1. Mg2O7Ta2 (#12): GGA-PBEsol CBM effective mass 1.71 m₀
2. AlO3Sc (#194): GGA-PBEsol CBM effective mass 0.74 m₀